Computed values

Q: What does r2SCAN give for Mo2Pt4Ni3 in C2/m?
A: The mean nearest-neighbour (NN) distance of molybdenum for a coordination number of 12 is 2.680 Å.